crystal  space group  case  method  result
rhombohedral AlBAs₂ (112̄0)  R3m, #160  thickness t = 9.2 Å  HISS  IP 5.7 eV
monoclinic GeSi₁₃  C2, #5  -  GFN1-xTB (tight binding)  theoretical widest gap in the density of states around E_F 0.513 eV; theoretical E_LUMO − E_HOMO 0.513 eV